First-principles data

With r²SCAN, we obtain for Ga3 N1 O3(01-12) surface (space group R-3m, #166) (remark: may be polar) a surface energy per unit area of 1.8 J m⁻².